{"compound": "theta-aluminum oxide", "space_group": "C2/m", "system": "Hf atom occupying an Al lattice site next to a Ga atom occupying an Al lattice site, charge 0, spin 1/2, on the Al site with 4 O at a mean 1.77 Å and the Al site with 6 O at a mean 1.93 Å, about C1 symmetry, nucleus: Al with 6 O at 1.80 to 2.01 Å, 4.42 Å from the atom with the most spin", "method": "r2SCAN on HSE06 geometries", "remark": "this charge is never the stable one", "e²qQ/h of ²⁷Al [MHz]": -6.71, "Voronoi spin population of the atom [electrons]": 0.008}
{"compound": "hydroxylated monoclinic HfO2(-111), with 2.3 terminal OH and 2.3 bridging OH per nm²", "system": "adsorbed product of the step O-ZnEt* + H2O → O-Zn(OH)* + C2H6 (earlier: ZnEt2 binds at O-H and loses Et as C2H6), coverage 0.76 per nm²", "method": "r2SCAN on r2SCAN+rVV10 geometries", "remark": "the product may have lower forms", "change in the vacuum energy level from the adsorbate-free to the adsorbate-covered surface [eV]": -0.34}